Simulation summary

A Zr atom (in C6H17N2OZr; bonded to 2 N and O, and to 2 O of the surface) of the adsorbed product of the step O-Zr(NEtMe)3* + H2O → O-Zr(NEtMe)2(OH)* + HNEtMe (earlier: Zr(NEtMe)4 binds at O-H and loses NEtMe as HNEtMe) on surface-hydroxylated m-ZrO2(-111) (4.5 OH_br/nm²) (coverage 0.75 per nm²) was studied in r²SCAN+rVV10 (remark: the product may have lower forms), where its Zr-N bond length (min) equals 2.09 angstrom, its longest Zr-N bond distance equals 2.21 angstrom, its bonded Zr–O distance equals 2.09 angstrom, its distance from Zr to the nearest surface O atom equals 1.91 angstrom, its maximum bond length r_max(Zr–O_surf) equals 2.20 angstrom and its height along the surface normal, measured from the adsorbate-free slab's topmost heavy atom equals 1.2 angstrom. Within r²SCAN+rVV10, a Zr atom (in C8H26N4Zr; bonded to 4 N, and to 2 O of the surface) of reacted Zr(NMe2)4 (turned into C8H26N4Zr (with H2 from the slab, on O)) on am-SiO2 with a surface OH concentration of 4.1 per nm² (coverage 0.69 per nm²) (remark: one small patch, and a learned potential made the glass; the surface is metastable, as it has a lower form; other products may be lower) is found to have a Zr-N bond length (min) of 2.05 angstrom, a longest Zr-N bond distance of 2.43 angstrom, a distance from Zr to the nearest surface O atom of 2.10 angstrom, a maximum bond length r_max(Zr–O_surf) of 2.35 angstrom and a height along the surface normal, measured from the adsorbate-free slab's topmost heavy atom of 0.9 angstrom. A Zr atom (bonded to 3 N and 5 C, and to O of the surface) of intact adsorbed ZrCp(NMe2)3 on clean (100)-oriented MgO surface (coverage 0.71 per nm²) was studied in r²SCAN+rVV10 (remark: a bond of the surface opens), where its Zr-N bond length (min) equals 2.14 angstrom, its longest Zr-N bond distance equals 2.21 angstrom, its Zr-C bond length (min) equals 2.63 angstrom, its longest Zr-C bond distance equals 2.75 angstrom, its adsorbate–surface Zr–O bond length equals 2.27 angstrom and its height along the surface normal, measured from the adsorbate-free slab's topmost heavy atom equals 2.8 angstrom. Within r²SCAN+rVV10, a surface Zr atom (bonded to 5 N; 0.1 Å below the surface's top heavy atom; one of 13 alike) of clean (100)-oriented ZrN surface is found to have a Zr-N bond length (min) of 2.17 angstrom and a longest Zr-N bond distance of 2.29 angstrom. Within r²SCAN+rVV10, a Zr atom (bonded to 3 N and 5 C) of intact adsorbed ZrCp(NMe2)3 on clean CoSi2(111) with the surface stacking sequence Si/Co/Si (coverage 0.91 per nm²) is found to have a Zr-N bond length (min) of 2.36 angstrom, a longest Zr-N bond distance of 2.38 angstrom, a Zr-C bond length (min) of 2.65 angstrom, a longest Zr-C bond distance of 2.76 angstrom and a height along the surface normal, measured from the adsorbate-free slab's topmost heavy atom of 2.2 angstrom.